Relaxed structures from a DFT study of As on Al's site at the Al core of the 30° Shockley partial in AlAs (F-43m)

They can include metastable forms and reference structures, such as a clean host or a free molecule. Learned potentials proposed many of the starting structures, and made any amorphous part.

The defect in the dipole's cell (Al287As289, charge +3, net moment 1 μB), relaxed in r2SCAN:
576
Lattice="21.4726 -19.6914 0.9582 20.3661 19.6914 -0.876 0 0 16.0645" pbc="T T T"
As 12.514 9.413 -0.378
Al 14.849 10.223 -0.26
Al 28.766 10.239 -0.315
As 17.215 6.141 -0.207
As 24.179 6.136 -0.175
Al 19.538 6.952 -0.174
Al 26.481 6.962 -0.23
As 19.513 9.409 -0.19
As 26.462 9.41 -0.235
Al 21.832 10.224 -0.184
As 14.878 12.695 -0.24
As 21.835 12.682 -0.15
Al 17.215 13.502 -0.163
Al 24.149 13.5 -0.179
Al 17.283 3.686 -0.139
Al 24.236 3.685 -0.118
As 17.277 15.968 -0.08
As 24.171 15.957 -0.104
Al 19.615 16.805 -0.052
Al 15.24 0.415 0.039
Al 22.065 0.402 0.033
As 12.995 -0.462 0.126
Al 26.904 -2.875 0.226
Al 13.018 -2.924 0.279
As 29.338 -6.958 0.385
As 31.668 -3.612 0.373
Al 10.745 -6.306 0.463
Al 31.665 -6.121 0.478
As 10.781 -3.897 0.469
As 8.404 -7.016 0.591
Al 6.105 -2.903 0.708
Al 34.006 -2.889 0.82
As 6.148 -0.431 0.848
As 41.258 -0.42 1.049
Al 3.911 0.443 0.952
Al 38.969 0.426 1.106
As 4.237 2.885 1.203
As 34.225 -0.372 1.268
Al 6.599 3.683 1.271
As 6.655 6.145 1.373
Al 34.599 3.756 1.473
As 34.576 6.194 1.51
Al 9.001 6.926 1.554
Al 11.347 10.247 1.609
As 11.44 2.817 1.663
As 32.225 3.047 1.665
As 13.706 6.136 1.707
Al 29.941 7.016 1.654
As 29.942 9.452 1.673
As 9.597 -0.616 1.754
Al 13.763 3.676 1.783
Al 27.682 3.713 1.833
As 20.704 6.134 1.843
As 27.653 6.158 1.773
Al 16.036 6.952 1.787
Al 23.015 6.953 1.834
As 16.021 9.415 1.761
As 22.99 9.407 1.821
Al 18.35 10.226 1.816
Al 25.302 10.224 1.782
As 18.365 12.689 1.848
As 25.299 12.677 1.813
As 18.456 2.861 1.892
As 25.404 2.862 1.896
Al 20.768 3.679 1.906
Al 20.69 13.508 1.867
Al 23.062 16.804 1.93
As 23.257 -0.424 2.044
As 30.102 -0.395 1.959
Al 25.548 0.413 2.013
As 20.74 15.97 1.95
As 16.309 -0.415 2.102
Al 11.787 0.402 2.053
Al 18.611 0.409 2.057
As 18.76 -16.809 2.195
Al 21.088 -15.979 2.161
As 21.148 -13.521 2.242
As 21.082 -3.693 2.182
Al 16.441 -2.871 2.21
Al 23.395 -2.878 2.188
Al 16.537 -12.687 2.304
Al 23.476 -12.703 2.253
As 16.53 -10.237 2.329
As 23.498 -10.24 2.282
Al 18.849 -9.42 2.284
Al 25.827 -9.429 2.326
As 18.825 -6.965 2.267
As 25.824 -6.959 2.299
Al 14.184 -6.162 2.349
Al 21.142 -6.15 2.251
As 14.143 -3.706 2.307
As 28.116 -3.66 2.28
Al 30.456 -2.876 2.345
Al 28.153 -6.147 2.37
Al 9.566 -3.016 2.395
As 32.244 0.697 2.356
As 30.496 -10.283 2.469
Al 11.896 -9.444 2.461
As 11.883 -7.002 2.494
As 32.843 -6.955 2.513
Al 7.241 -6.207 2.611
Al 35.187 -6.177 2.716
As 7.255 -3.758 2.667
Al 7.499 0.413 2.734
As 35.245 -3.697 2.798
Al 37.611 -2.902 2.896
As 2.833 -0.423 2.966
Al 0.546 0.423 3.02
As 37.833 -0.441 3.1
Al 35.584 0.422 3.242
As 7.819 2.822 3.264
As 35.691 2.88 3.448
Al 33.443 7.016 3.542
Al 10.189 3.586 3.605
As 10.182 6.072 3.591
As 12.513 9.412 3.64
Al 31.074 3.868 3.715
As 31.108 6.276 3.658
Al 12.511 6.931 3.694
Al 28.777 10.246 3.699
As 14.942 2.855 3.831
As 28.851 2.887 3.836
As 17.209 6.134 3.81
As 24.187 6.139 3.841
Al 19.533 6.95 3.844
Al 26.488 6.973 3.788
As 19.513 9.409 3.826
As 26.469 9.422 3.781
Al 14.847 10.225 3.758
Al 21.833 10.229 3.833
As 14.87 12.698 3.78
Al 24.163 13.511 3.836
As 21.944 2.858 3.923
Al 17.272 3.675 3.882
Al 24.24 3.687 3.901
As 21.846 12.69 3.865
Al 17.208 13.502 3.859
As 24.217 15.975 3.91
Al 22.097 0.406 4.045
Al 28.945 0.435 4.019
As 17.262 15.967 3.951
Al 19.598 16.8 3.971
As 19.803 -0.419 4.059
As 26.687 -0.429 4.052
Al 15.084 0.408 4.076
As 22.222 -16.81 4.164
Al 17.641 -15.97 4.225
Al 24.558 -15.982 4.176
As 17.612 -3.695 4.214
As 24.579 -3.697 4.217
Al 19.917 -2.873 4.182
As 12.748 -0.429 4.19
As 17.677 -13.516 4.297
As 24.629 -13.523 4.263
Al 20 -12.694 4.259
Al 26.964 -12.712 4.329
As 20.007 -10.238 4.289
As 26.997 -10.244 4.347
Al 15.383 -9.419 4.35
Al 22.33 -9.424 4.286
As 15.358 -6.971 4.34
As 22.312 -6.965 4.267
Al 24.635 -6.157 4.294
Al 17.668 -6.149 4.277
Al 12.959 -2.883 4.3
Al 26.895 -2.881 4.261
As 13.073 -10.245 4.438
As 29.346 -6.952 4.401
As 31.72 -3.612 4.401
Al 29.331 -9.438 4.452
Al 10.69 -6.145 4.487
Al 31.677 -6.119 4.493
As 10.646 -3.658 4.499
As 8.397 -6.996 4.606
Al 6.175 -2.9 4.72
Al 34.092 -2.893 4.819
As 6.431 -0.434 4.814
Al 4.092 0.413 4.938
As 41.216 -0.426 5.086
Al 32.3 0.67 5.073
As 34.412 -0.453 5.212
Al 38.936 0.422 5.158
As 4.266 2.869 5.21
Al 6.616 3.672 5.269
As 6.663 6.138 5.376
Al 34.597 3.793 5.471
As 34.601 6.223 5.529
As 32.293 3.016 5.631
Al 9.005 6.926 5.563
Al 11.347 10.249 5.625
As 11.395 2.786 5.704
As 13.694 6.117 5.728
Al 29.942 7.024 5.697
As 29.941 9.459 5.696
Al 13.739 3.651 5.809
Al 27.681 3.714 5.841
As 27.654 6.161 5.79
Al 16.028 6.942 5.803
Al 23.016 6.953 5.849
As 16.017 9.407 5.775
As 22.989 9.406 5.837
Al 18.347 10.221 5.831
Al 25.3 10.221 5.799
As 25.293 12.672 5.834
As 18.46 2.862 5.905
As 25.402 2.862 5.916
Al 20.771 3.68 5.92
As 20.705 6.135 5.858
As 18.367 12.684 5.863
Al 20.692 13.506 5.88
Al 23.068 16.808 5.933
As 30.274 -0.378 5.964
Al 18.623 0.41 6.039
As 20.746 15.968 5.959
As 16.328 -0.421 6.054
As 23.25 -0.424 6.076
Al 25.539 0.411 6.058
As 18.754 -16.812 6.22
Al 21.08 -15.977 6.183
As 21.083 -3.691 6.205
Al 16.441 -2.875 6.209
Al 23.395 -2.878 6.209
As 21.144 -13.52 6.26
Al 16.551 -12.669 6.322
Al 23.47 -12.698 6.27
As 23.496 -10.238 6.297
Al 18.856 -9.412 6.303
Al 25.825 -9.429 6.345
As 18.827 -6.958 6.289
As 25.823 -6.962 6.315
Al 14.189 -6.167 6.348
Al 21.144 -6.147 6.271
As 14.144 -3.713 6.284
As 28.125 -3.674 6.292
Al 30.451 -2.837 6.331
Al 11.657 0.388 6.272
As 16.539 -10.222 6.351
Al 11.896 -9.445 6.446
As 11.886 -7.005 6.44
Al 28.151 -6.149 6.387
As 30.497 -10.283 6.482
As 32.841 -6.955 6.535
Al 7.235 -6.218 6.639
Al 9.537 -3.012 6.632
Al 35.184 -6.178 6.746
As 7.232 -3.773 6.721
As 35.237 -3.705 6.845
Al 37.592 -2.888 6.928
As 2.868 -0.417 6.916
Al 0.576 0.422 6.996
Al 7.364 0.437 6.958
As 37.761 -0.422 7.152
As 9.539 -0.607 7.255
Al 35.488 0.465 7.262
As 7.779 2.856 7.302
As 35.671 2.91 7.46
Al 10.165 3.604 7.635
As 10.172 6.084 7.609
Al 33.435 7.027 7.554
Al 31.106 3.764 7.672
As 31.126 6.205 7.669
Al 12.506 6.934 7.71
As 12.513 9.412 7.655
Al 28.766 10.24 7.718
As 14.965 2.858 7.844
As 28.851 2.894 7.841
As 17.215 6.143 7.826
Al 26.483 6.962 7.806
As 19.512 9.411 7.844
As 26.463 9.411 7.798
Al 14.849 10.22 7.774
Al 21.831 10.225 7.85
As 14.878 12.689 7.797
As 21.938 2.856 7.941
Al 17.282 3.687 7.894
Al 24.237 3.684 7.919
As 24.181 6.136 7.858
Al 19.537 6.953 7.86
As 21.834 12.683 7.884
Al 17.213 13.502 7.873
Al 24.148 13.5 7.854
As 24.169 15.958 7.93
Al 29.044 0.461 7.958
As 17.277 15.967 7.96
Al 19.614 16.804 7.985
As 19.763 -0.416 8.08
As 26.761 -0.417 8.054
Al 15.24 0.416 8.071
Al 22.067 0.403 8.065
As 22.232 -16.811 8.173
Al 17.629 -15.969 8.245
Al 24.567 -15.985 8.181
As 17.594 -3.688 8.231
As 24.589 -3.691 8.231
Al 19.903 -2.87 8.198
As 12.995 -0.461 8.158
As 17.68 -13.515 8.315
As 24.632 -13.526 8.271
Al 20 -12.694 8.278
Al 26.969 -12.724 8.339
As 20.011 -10.237 8.306
Al 22.332 -9.423 8.304
As 22.317 -6.963 8.283
Al 24.638 -6.153 8.308
Al 17.657 -6.143 8.295
Al 13.018 -2.923 8.311
Al 26.907 -2.874 8.265
As 26.997 -10.254 8.361
Al 15.372 -9.413 8.367
As 15.343 -6.961 8.36
As 29.341 -6.96 8.418
As 31.691 -3.608 8.41
As 13.053 -10.22 8.455
Al 29.33 -9.444 8.468
Al 10.746 -6.305 8.495
Al 31.667 -6.11 8.509
As 10.781 -3.896 8.501
As 8.404 -7.014 8.623
Al 6.104 -2.904 8.742
Al 34.049 -2.864 8.843
As 6.146 -0.431 8.883
Al 3.908 0.442 8.989
As 41.269 -0.423 9.088
Al 38.98 0.418 9.148
As 34.255 -0.401 9.217
As 4.236 2.884 9.237
Al 6.598 3.682 9.304
As 6.653 6.143 9.405
Al 34.579 3.786 9.498
As 34.596 6.22 9.539
Al 9 6.925 9.586
Al 11.345 10.248 9.641
As 11.439 2.817 9.696
As 32.262 3.044 9.684
As 13.705 6.137 9.74
Al 29.948 7.016 9.686
As 29.943 9.454 9.705
As 9.596 -0.616 9.787
Al 13.762 3.676 9.816
As 27.659 6.155 9.803
Al 16.036 6.952 9.821
As 16.02 9.415 9.797
Al 18.348 10.227 9.85
Al 25.303 10.225 9.815
As 25.299 12.677 9.845
As 18.455 2.861 9.924
As 25.41 2.86 9.927
Al 20.768 3.679 9.937
Al 27.693 3.705 9.861
As 20.704 6.134 9.875
Al 23.016 6.953 9.867
As 22.991 9.407 9.854
As 18.364 12.69 9.884
Al 20.688 13.508 9.902
As 30.124 -0.427 10.026
Al 25.554 0.408 10.042
As 20.738 15.97 9.987
Al 23.06 16.804 9.965
As 16.31 -0.415 10.134
As 23.26 -0.423 10.073
Al 11.787 0.402 10.086
Al 18.612 0.41 10.089
Al 32.264 0.674 10.118
As 18.763 -16.814 10.23
Al 21.086 -15.981 10.195
As 21.083 -3.691 10.213
Al 16.442 -2.87 10.242
Al 23.395 -2.878 10.218
As 21.148 -13.524 10.275
Al 16.545 -12.671 10.335
Al 23.474 -12.707 10.285
As 23.494 -10.246 10.314
Al 18.855 -9.413 10.315
As 18.827 -6.959 10.299
As 25.814 -6.972 10.331
Al 21.143 -6.147 10.283
As 14.143 -3.704 10.339
As 28.103 -3.692 10.31
As 16.538 -10.224 10.361
Al 25.822 -9.437 10.358
Al 14.185 -6.16 10.381
Al 28.14 -6.161 10.401
Al 9.566 -3.017 10.427
Al 30.427 -2.868 10.357
As 30.495 -10.285 10.501
Al 11.896 -9.44 10.494
As 11.883 -6.998 10.527
As 32.839 -6.957 10.545
Al 7.242 -6.209 10.645
As 7.256 -3.759 10.7
Al 35.183 -6.18 10.752
As 35.241 -3.709 10.835
Al 7.499 0.413 10.768
Al 37.599 -2.897 10.932
As 2.83 -0.423 11.005
As 37.816 -0.437 11.136
Al 0.54 0.421 11.062
Al 35.55 0.413 11.2
As 7.819 2.822 11.297
As 35.684 2.876 11.461
Al 10.189 3.586 11.638
As 10.181 6.072 11.623
Al 33.438 7.019 11.563
Al 31.096 3.853 11.693
As 31.108 6.268 11.693
Al 12.51 6.932 11.726
As 12.512 9.413 11.673
Al 28.781 10.241 11.734
As 17.209 6.133 11.843
Al 26.491 6.972 11.815
As 26.471 9.421 11.812
Al 14.845 10.227 11.794
As 14.867 12.701 11.819
As 14.942 2.855 11.863
As 28.863 2.879 11.86
Al 17.272 3.675 11.914
Al 24.24 3.684 11.928
As 24.189 6.138 11.872
Al 19.533 6.949 11.876
As 19.514 9.409 11.858
Al 21.834 10.228 11.865
As 21.846 12.689 11.897
Al 17.204 13.504 11.894
Al 24.164 13.511 11.869
As 24.218 15.974 11.942
Al 28.946 0.419 12.015
As 21.944 2.857 11.954
As 17.254 15.97 11.987
Al 19.592 16.801 12.007
As 19.804 -0.419 12.091
As 26.681 -0.43 12.086
Al 15.085 0.408 12.109
Al 22.1 0.405 12.075
As 22.22 -16.812 12.199
Al 24.556 -15.984 12.21
As 17.612 -3.694 12.246
As 24.574 -3.701 12.248
Al 19.917 -2.873 12.214
As 12.748 -0.43 12.222
Al 17.63 -15.974 12.253
As 17.677 -13.518 12.327
As 24.627 -13.525 12.297
Al 19.998 -12.696 12.291
As 20.006 -10.239 12.321
Al 22.328 -9.426 12.318
As 22.309 -6.967 12.299
Al 24.631 -6.161 12.324
Al 17.668 -6.148 12.31
Al 12.959 -2.883 12.332
Al 26.888 -2.883 12.281
Al 26.962 -12.715 12.362
As 26.994 -10.248 12.379
Al 15.383 -9.417 12.38
As 15.359 -6.969 12.373
As 29.34 -6.96 12.432
As 31.698 -3.617 12.421
As 13.073 -10.242 12.47
Al 29.329 -9.442 12.485
Al 10.691 -6.146 12.52
Al 31.668 -6.118 12.522
As 10.647 -3.659 12.532
As 8.399 -7 12.641
Al 6.176 -2.9 12.752
Al 34.064 -2.891 12.833
As 6.432 -0.435 12.847
Al 4.092 0.412 12.972
As 41.193 -0.425 13.128
Al 32.226 0.671 13.083
As 34.361 -0.44 13.192
Al 38.904 0.42 13.193
As 4.266 2.868 13.243
Al 6.617 3.672 13.302
As 6.663 6.138 13.409
Al 34.585 3.79 13.477
As 32.281 3.015 13.65
As 34.597 6.22 13.551
Al 9.005 6.926 13.596
As 11.396 2.787 13.737
Al 29.948 7.01 13.727
As 29.943 9.449 13.734
Al 11.346 10.25 13.657
Al 13.739 3.651 13.842
Al 27.676 3.716 13.844
As 13.694 6.117 13.76
As 27.654 6.162 13.82
Al 16.028 6.941 13.836
As 16.018 9.406 13.808
Al 25.301 10.22 13.83
As 18.461 2.861 13.937
As 25.4 2.86 13.944
As 20.706 6.134 13.889
Al 23.017 6.951 13.878
As 22.99 9.405 13.869
Al 18.348 10.22 13.863
As 18.368 12.684 13.893
As 25.294 12.671 13.866
Al 20.693 13.506 13.912
As 30.234 -0.392 14.001
Al 20.772 3.679 13.951
As 20.747 15.968 13.99
Al 23.068 16.808 13.964
As 16.328 -0.422 14.086
As 23.247 -0.425 14.111
Al 18.624 0.408 14.071
Al 25.535 0.409 14.083
Al 21.075 -15.98 14.216
As 21.081 -3.692 14.238
Al 16.441 -2.876 14.241
Al 23.393 -2.879 14.239
As 18.746 -16.815 14.251
As 21.14 -13.523 14.293
Al 16.547 -12.672 14.348
Al 23.467 -12.7 14.303
As 23.492 -10.24 14.33
Al 18.854 -9.414 14.334
As 18.826 -6.96 14.322
As 25.818 -6.966 14.347
Al 21.142 -6.149 14.303
As 14.144 -3.714 14.317
As 28.112 -3.683 14.319
Al 30.43 -2.842 14.347
Al 11.658 0.388 14.304
As 16.537 -10.225 14.382
Al 25.822 -9.432 14.376
Al 14.188 -6.168 14.381
Al 28.145 -6.156 14.414
As 30.496 -10.283 14.515
Al 11.896 -9.449 14.478
As 11.886 -7.008 14.474
As 32.836 -6.952 14.565
Al 7.236 -6.219 14.671
Al 9.538 -3.013 14.665
Al 35.175 -6.165 14.779
As 7.233 -3.774 14.753
As 35.215 -3.678 14.876
As 2.864 -0.416 14.947
Al 37.578 -2.886 14.961
Al 0.571 0.423 15.026
Al 7.367 0.437 14.989
As 37.697 -0.417 15.201
Al 35.416 0.493 15.25
As 9.54 -0.607 15.287
As 7.78 2.857 15.334
As 35.656 2.919 15.479
As 10.173 6.084 15.641
Al 33.435 7.014 15.579
Al 10.166 3.604 15.668
Al 31.079 3.74 15.655
As 31.129 6.183 15.717
Al 12.507 6.934 15.742
Al 29.015 0.484 15.936
As 14.966 2.857 15.876
As 28.824 2.907 15.866
As 21.938 2.855 15.973
As 19.762 -0.417 16.113
As 26.753 -0.419 16.096
As 22.231 -16.811 16.205
Al 24.567 -15.985 16.213
Al 19.902 -2.872 16.231
Al 17.627 -15.97 16.274
As 17.672 -13.517 16.345
As 24.631 -13.525 16.303
Al 19.996 -12.696 16.31
As 20.008 -10.239 16.338
Al 22.331 -9.424 16.337
As 22.316 -6.964 16.316
Al 24.638 -6.154 16.341
Al 17.655 -6.147 16.327
As 17.593 -3.69 16.264
As 24.587 -3.692 16.265
Al 26.969 -12.723 16.371
As 26.996 -10.253 16.393
Al 15.37 -9.419 16.398
As 15.341 -6.966 16.393
As 13.052 -10.232 16.489
Al 29.329 -9.444 16.501
